Calculated properties

formula & case & functional & remark & 0 K thermochemical threshold energy [eV] \\
\hline
gas-phase dissociative electron attachment e⁻ + AlH2(iBu) → AlH(iBu) + H⁻ & - & CCSD(T)//ωB97X-D3(BJ) & not checked against measurements & 2.88 \\
the gas-phase ion-pair formation e⁻ + YCl3(OMe2) → YCl2(OMe2)⁺ + Cl⁻ + e⁻ & - & B2GP-PLYP-D3(BJ)//ωB97X-D3(BJ) & not checked against measurements & 7.55 \\
dissociative electron ionisation of an isolated C2H3 molecule into CH2C⁺, atomic hydrogen and 2 outgoing electrons & parent molecule: vinyl radical & CCSD(T)//ωB97X-D3(BJ) & not checked against measurements & 14.66 \\
gas-phase dissociative ionization e⁻ + CF2=CH → CF2 + CH⁺ + 2 e⁻ & parent molecule: 2,2-difluorovinyl radical & B2GP-PLYP-D3(BJ)//ωB97X-D3(BJ) & not checked against measurements & 15.72 \\
I⁻ + LaI2⁺ ion-pair channel of gas-phase LaI3 under electron impact & - & PBE0-D3(BJ)//ωB97X-D3(BJ) & not checked against measurements & 6.81 \\
the gas-phase dissociative electron attachment e⁻ + CoI → Co + I⁻ & - & CCSD(T)//ωB97X-D3(BJ) & not checked against measurements & -0.09 \\
dissociative ionization of gaseous GeCl2(NH3) into GeCl(NH3) + Cl⁺ + 2 e⁻ by electron impact & - & CCSD(T)//ωB97X-D3(BJ) & not checked against measurements & 17.03 \\
gas-phase ion-pair formation e⁻ + In(MeCp)Me2 → In(MeCp)Me⁺ + CH3⁻ + e⁻ & - & r2SCAN-D4//ωB97X-D3(BJ) & not checked against measurements & 8.23 \\
the gas-phase dissociative ionization e⁻ + GaH2Et → GaH2 + C2H5⁺ + 2 e⁻ & - & CCSD(T)//ωB97X-D3(BJ) & not checked against measurements & 11.14 \\
gas-phase dissociative ionization e⁻ + SiH3(SiMe3) → SiH3⁺ + SiMe3 + 2 e⁻ & - & PBE0-D3(BJ)//ωB97X-D3(BJ) & not checked against measurements & 11.47 \\
gas-phase dissociative ionization e⁻ + SnMe2(NH2) → SnMe2⁺ + NH2 + 2 e⁻ & - & r2SCAN-D4//ωB97X-D3(BJ) & not checked against measurements & 9.70 \\
the gas-phase ion-pair formation e⁻ + Ag(allyl) → Ag⁺ + allyl⁻ + e⁻ & - & r2SCAN-D4//ωB97X-D3(BJ) & not checked against measurements & 8.61 \\